Computed values

Q: What does r2SCAN+rVV10 give for CuInSnTe4 (#82)?
A: The theoretical density is 5.90 g/cc, the energy relative to the most stable decomposition products is 16 meV per atom and the cohesion energy is 3.15 eV/atom.

Task: estimate the r2SCAN+rVV10 result for Cs2PtCl3F3 (#160).
Answer: average volume per atom 25.8 Å3/atom

Q: What does r2SCAN give for B2 ScRh?
A: The electron-phonon resistivity at 300 K is 3.6 μΩ·cm.

Q: What does at 0 K, r2SCAN give for β-boron oxide?
A: The largest clamped electro-optic coefficient is 0.42 pm/V, the largest clamped electro-optic figure of merit n³r/ε with ε along the field is 0.34 pm/V and the clamped (n³r)_max is 2.1 pm/V.

Q: What does r2SCAN+rVV10 give for PdGeO3 (#51)?
A: The εs is 7.7.

Task: estimate the r2SCAN result for CaY4Si3 (#162).
Answer: net magnetization 0.00 μB/atom

Q: What does HSE06 give for Sr3In2P4 (#58)?
A: The calculated direct gap Eg^dir is 1.33 eV.

Q: What does PBEsol give for PtGaAl (#216) (wavelength: 633, thickness: 10)?
A: The b* is 45, the CIELAB chroma is 46, the total solar absorptance of a smooth, flat surface is 22 %, the daylight transmittance at a film thickness of 10 nm is 58 %, the spectral width of the hyperbolic region is 0.00 eV and the polarization contrast in reflectance at 633 nm is 0 points.